Computed values

Q: What does r2SCAN+rVV10 give for Dy3NSe3 (Pnma)?
A: The me* is 0.47 m_0.

Task: estimate the r²SCAN result for the (112̄0) hexagonal PtPb surface.
Answer: surface energy per unit area 0.81 J/m²

Q: What does r2SCAN+rVV10 give for the (112) monoclinic Ag2 Se3 Sn1 surface (Cc) (remark: may be polar)?
A: The surface energy per unit area is 0.50 J/m².

Q: What does r²SCAN give for tetragonal Ca2 Cs3 F7 (I4/mmm)?
A: The crystal density is 4.19 g/cm3, the E_hull (compound itself excluded from the hull) is 0 meV per atom and the cohesive energy is 4.63 eV atom⁻¹.